Computed values

a-Ga-Zn-O (cation ratio Ga:Zn = 1:1), defect-free quenched configuration #4 | r2SCAN ΔSCF (remark: such values missed their lab check; a learned potential made the glass) | change in the mean binding-energy difference O 1s less Ga 2p (relative to crystalline β-Ga2O3) -0.09 eV | change in the mean binding-energy difference O 1s less Zn 2p (relative to crystalline ZnO) -0.14 eV